Computed values

1. Hf6TiC5N2 (Cm, no. 8): r²SCAN+SOC electronic density of states near the Fermi level (within about 0.4 eV) 0.181 states/eV per atom
2. Mg2MnAu9 (P4/mmm, no. 123), neutral Vac_Au (site 1 of 4), calculated in a cell of 24 atoms: r²SCAN (remark: doubtful) electronic density of states near the Fermi level (within about 0.4 eV) 0.285 states/eV per atom